When H interstitial in amorphous In-Ga-O (In:Ga = 1:5) (N = 180 atoms, sample 7, EF − E_CBM = 0, with respect to ½H₂) is calculated with HSE06 (relaxed in HSE06) (remark: a learned potential made the glass; not checked against measurements; includes a lasting rearrangement of the glass), the ΔEf of OH adjacent to two trapped electrons at its lowest-energy site (q = -1) is 0.15 eV.
We ran PBEsol (partly with r2SCAN force constants) + T-matrix and Boltzmann transport on Er on the Zn site in ZnInGaO₄ (space group R3m, no. 160) (ordered approximant, net defect charge +1 e, 1×10²⁶ defects/m³, e-ph scattering omitted) (remark: the same calculation in r2SCAN missed its lab check on dopants that give free carriers; the real, disordered material conducts heat much less well) and found that its mean phonon-defect scattering rate τ⁻¹ at 0.5 THz from the mass perturbation VM alone is 0.014 ns⁻¹, its mean phonon-defect scattering rate τ⁻¹ at 1 THz from the mass perturbation VM alone is 0.30 ns⁻¹, its mean phonon-defect scattering rate τ⁻¹ at 1.5 THz from the mass perturbation VM alone is 2.5 ns⁻¹, its mean phonon-defect scattering rate τ⁻¹ at 2 THz from the mass perturbation VM alone is 32 ns⁻¹, its mean phonon-defect scattering rate τ⁻¹ at 3 THz from the mass perturbation VM alone is 53 ns⁻¹ and its mean phonon-defect scattering rate τ⁻¹ at 4 THz from the mass perturbation VM alone is 34 ns⁻¹.
We ran rev-vdW-DF2 on HBr* → Br* + H* on Br-precovered Mo(110) (6.2 Br atoms/nm²) (1.12 nm² of surface per periodic cell) (remark: this method missed its lab check on clean surfaces' barriers; the saddle is mainly another motion than the bond's breaking; the clean surface's value is doubtful) and found that its change in transition-state energy from the clean surface, with both energies relative to the gas is 0.04 eV.
We ran HSE06 on the Sn–vacancy complex (Sn_Hf–V_O) in monoclinic HfO₂ (charge -1, spin 1/2, on the O site with 3 Hf at a mean 2.08 Å, about C1 symmetry, nucleus: O with 2 Hf at 2.00 to 2.09 Å and 1 Sn at 2.12 Å, 2.12 Å from the atom with the most spin) and found that its isotropic hyperfine interaction with the oxygen-17 nucleus is -36.0 MHz, its anisotropic part b of the ¹⁷O hyperfine interaction (A∥ = a_iso + 2b) is -5.26 MHz, its ¹⁷O quadrupolar coupling constant CQ is -2.10 MHz, its ηQ is 0.56, its N↑ − N↓ in the atom's Voronoi cell is 0.039 electrons and its spin-up minus spin-down s occupation in the atom's PAW sphere is 0.004 electrons.
When a Zn atom (neighbours O at 1.90, 1.94 and 1.96 Å; nearest metal Ga at 2.97 Å; 3.85 Å from the defect) at an O vacancy (charge +1; the missing O was bonded to 1 Ga and 3 Zn; nearest metals Ga at 2.0 Å, Zn at 2.1 Å, Zn at 2.3 Å, Zn at 2.4 Å and Zn at 3.5 Å) in a-Ga-Zn-O (cation ratio Ga:Zn = 1:2) is calculated with HSE06 on r2SCAN geometries (remark: not checked against measurements; a learned potential made the glass; the isotropic part lacks core polarization; this form is never the stable one in HSE06), the ⁶⁷Zn isotropic hf coupling is 17.1 MHz, the smallest-magnitude principal value of the ⁶⁷Zn hyperfine tensor is 16.5 MHz, the zinc-67 principal hyperfine parameter A of intermediate magnitude is 16.8 MHz and the ⁶⁷Zn hyperfine tensor eigenvalue of greatest magnitude is 18.0 MHz.
We ran DD-r2SCAN on the As–vacancy complex (As_Si–V_C) in 4H-SiC (lowest-energy configuration for each charge state) (remark: not checked against measurements) and found that its V_rel (q = -1, EF = VBM) is 1.3 Å3, its relaxation volume of the defect with charge -1, electron chemical potential at the CBM is 0.9 Å3, its dE_f/dε_∥ ((001) biaxial strain, tension positive, charge state -1, EF = E_VBM) is 54 meV/%, its dE_f/dε for uniaxial stress ∥ [100] (ε > 0 in tension, q = -1, EF = E_VBM, min. over orientations) is -98 meV/% and its maximum strain derivative of the defect formation energy over orientations, uniaxial tension along [100], charge state -1, Fermi level at the VBM is 137 meV/%.
When the gas-phase reaction Mo(CO)3 → Mo(CO)2 + CO is calculated with CCSD(T)//PBE0-D3(BJ), the bond dissociation enthalpy, ΔH_298 is 247.6 kJ mol⁻¹.
When an In vacancy in c-In₂O₃ (charge +1, spin 1, on the In site with 6 O at a mean 2.19 Å, about C1 symmetry, nucleus: In with 6 O at 2.07 to 2.29 Å, 2.29 Å from the atom with the most spin) is calculated with HSE06 (remark: a lower, rearranged state exists; the state is in doubt; the isotropic part lacks core polarization), the smallest-magnitude principal value of the ¹¹⁵In hyperfine tensor is -35.5 MHz, the indium-115 hyperfine tensor eigenvalue with the second-largest absolute value is -35.9 MHz and the A(¹¹⁵In) principal value (largest in magnitude) is -37.4 MHz.
When an ordered monolayer of the phosphonic acid C10H6F17O3P (R-PO(OH)2 → RPO3H* + ½ H2, R = 1H,1H,2H,2H-perfluorodecyl) on pristine (110) facet of Ta (Γ = 3.26 molecules nm⁻², 1/cell) is calculated with rev-vdW-DF2 (remark: this kind of calculation missed its lab check; such changes were mostly too negative), the work function change upon coating is -1.80 eV.
When a 5-atom Ni cluster on bare WC(0001), ending in W (unreacted with the surface) is calculated with r2SCAN+rVV10 (remark: this method missed its lab check), the energy of the heaped or upright form less the flat-lying form is 1.57 eV.
We ran RPBE//rev-vdW-DF2 on atomic H adsorbed on Si-terminated C54-TiSi2(111) precovered with 3.7 N(CH3)2 per nm² (1.36 nm² of surface per periodic cell) (remark: the same calculation in rev-vdW-DF2 missed its lab check on clean surfaces) and found that its H₂(g)-referenced formation energy is -0.23 eV and its adsorption energy relative to that on the clean surface (positive = destabilized) is -0.10 eV.
When the gas-phase reaction AlBr2I → AlBrI + Br is calculated with a collision-limit estimate on ωB97M-V//PBE0-D3(BJ) with Lindemann falloff (remark: not checked against measurements), the decadic logarithm of the maximum rate coefficient in s⁻¹ at 300 °C in 100 Pa of N₂ is -22.5.
We ran transition-state theory on RPBE//r2SCAN+rVV10 on the reaction O-Zr(NMe2)3* → O-Zr(NMe2)(NMeCH2)* + HNMe2 (hydrogen transfer between ligands; following O-H* + Zr(NMe2)4 → O-Zr(NMe2)3* + HNMe2; the grafted Zr is bonded to one O and one OH of the surface) on hydroxylated α-cristobalite SiO₂(101) with 4.9 single silanols per nm² (cell cross-section 1.63 nm² parallel to the surface) (remark: not checked against measurements; a lower path may exist) and found that its lg(k/s⁻¹) at 100 °C is -5.3, its lg(k/s⁻¹) at 200 °C is -1.6, its lg(k/s⁻¹) at 300 °C is 0.8 and its lg(k/s⁻¹) at 400 °C is 2.5.
When a Cl atom (in Cl3Hf; bonded to Hf) of the adsorbed product of the step HfCl4 → HfCl3* + Cl* on bare anatase TiO2(101) (coverage 0.86 per nm²) is calculated with PBEsol ΔSCF on r2SCAN+rVV10 geometries (remark: not checked against measurements; the product may have lower forms), the Cl 2p3/2 binding energy shift relative to Cl bonded to Hf in gas-phase HfCl₄ is -2.35 eV.
We ran LAK on r2SCAN geometries on a Zn atom (bonded to 3 O and 1 H; to 4 O without the defect; 1.79 Å from the defect) at an O vacancy holding one H (charge +1; as H on metal; the missing O was bonded to 1 Ga and 2 Zn; nearest metals Ga at 1.9 Å, Zn at 2.0 Å, Zn at 2.6 Å, Zn at 2.8 Å and Zn at 2.9 Å) in a-Ga-Zn-O (cation ratio Ga:Zn = 1:5) (remark: such values missed their lab check; a learned potential made the glass; includes a lasting rearrangement of the glass) and found that its electric quadrupole interaction constant C_Q(⁶⁷Zn) is 22.4 MHz.
When wurtzite ZnO with Na on 16.7% of the cation sites and Al on 16.7% of the cation sites (stress-free, one quasi-random Zn32Na8Al8O48 cell) is calculated with r2SCAN+rVV10, the effective coordination number of zinc is 3.8, the average first-shell bond length of Zn is 1.959 Å, the effective coordination number of sodium is 4.0, the average first-shell bond length of Na is 2.192 Å, the effective coordination number of aluminum is 3.9 and the average first-shell bond length of Al is 1.785 Å.
When the gas-phase DEA process e⁻ + Cu(NH₂) → Cu + NH₂⁻ is calculated with ωB97M-V//ωB97X-D3(BJ) (remark: not checked against measurements), the thermodynamic threshold energy at 0 K is 1.90 eV.
We ran one-shot HSE06 on r2SCAN+rVV10 orbitals and geometries on an unsupported 8-cation-layer (111) slab cleaved from ferroelectric o-Hf₀.₅Zr₀.₅O₂ (Pca21) (polar along c, Hf and Zr ordered in alternate layers, positive face with 4 adsorbed H₂O minus 1 H⁺, negative face with 4 adsorbed H₂O plus 1 H⁺, all per 45 Å²) (remark: this method missed its lab check; some molecules are loosely bound and turn easily; sensitive to the arrangement of H; the k-mesh can miss a band edge) and found that its IP (bulk VBM, P⁺ surface) is 7.12 eV and its ionization energy from the bulk VBM at the negative polar surface is 5.86 eV.
We ran DD-PBE0 on HSE06 geometries on Sb on Si's site next to interstitial C in diamond cubic Si (space group Fd-3m) (charge 0, spin 1/2, about Cs symmetry) and found that its integrated spin density summed over all C sites is 0.01 electrons, its integrated spin density summed over all Sb sites is 0.04 electrons and its integrated spin density summed over all Si sites is 0.95 electrons.
When SiCl3I adsorbed on Si-terminated Mo3Si(110) is calculated with rev-vdW-DF2 (remark: this method missed its lab check; an adsorbed state has a lower form, perhaps behind a barrier), the adsorption energy ΔE_ads (exothermic negative) is -0.72 eV and the formation energy relative to HCl(g), SiH₄(g), HI(g) and H₂(g) is -3.72 eV.
When the gas-phase dissociative electron attachment e⁻ + HfCpH2 → HfCpH + H⁻ is calculated with r2SCAN-D4//ωB97X-D3(BJ) (remark: not checked against measurements; a ground state's spin is unsure; a structure keeps a stray imaginary mode), the thermodynamic threshold energy at 0 K is 2.47 eV.
We ran transition-state theory on r2SCAN-D4//PBE0-D3(BJ) on the gas-phase reaction Rh(Me-amd)(CO)2 + H2 → RhH(CO)2 + HMe-amd (Me-amd: N,N'-dimethylacetamidinato) (remark: not checked against measurements; the saddle lies below the separated products; a lower saddle may have been missed; oxidative addition wasn't searched) and found that its log10(k_obs/s⁻¹) under pseudo-first-order conditions, 100 Pa co-reactant, 200 °C is -4.5, its log10(k_obs/s⁻¹) under pseudo-first-order conditions, 100 Pa co-reactant, 300 °C is -2.8 and its log10(k_obs/s⁻¹) under pseudo-first-order conditions, 100 Pa co-reactant, 400 °C is -1.8.
We ran scalar-relativistic PBE0 on an isolated system of one neutral scandium atom and one neutral chromium atom (ΔE = E_pair − ΣE_atom, lowest electronic state identified) (remark: not checked against measurements) and found that its pair potential V(r) at r = 1.8 Å is 0.581 eV and its pair potential V(r) at r = 2 Å is 0.132 eV.
We ran harmonic transition-state theory on r2SCAN+rVV10//rev-vdW-DF2 on the reaction of adsorbed Si₃H₈ with adsorbed I to form adsorbed SiH₃SiH₂SiH₂ and adsorbed HI on the Si-terminated (101̄2) facet of TaSi₂ (remark: the same calculation in rev-vdW-DF2 missed its lab check on barriers; only an estimate, as no saddle converged) and found that its base-10 logarithm of the per-site reverse rate constant in s⁻¹ at 300 °C and unit coverages is 10.3.